| crystal | symmetry | case | method | average DOS within approximately ±0.2 eV of the Fermi level [states/eV per atom] | strain-induced change in total energy [meV/atom] | tension-positive uniaxial stress [GPa] |
|---|---|---|---|---|---|---|
| NbVRu4Zn2 | No. 123 | -1% strain applied along the [110] axis | optPBE-vdW | 0.640 | 1.307 | -2.639 |